Simulation summary

We ran TASK on H_i near the Si3N4/GaN interface, both polar faces of GaN (4.9 Å into GaN from interface 2, N face (000-1) of GaN against Si3N4, bonded to 1 N at charge +1 and to 3 Ga at charge -1) (remark: one site in one model; the same calculation in HSE06 missed its lab check) and found that its E(+1/-1) − E_V, with E_V of GaN is 2.75 eV.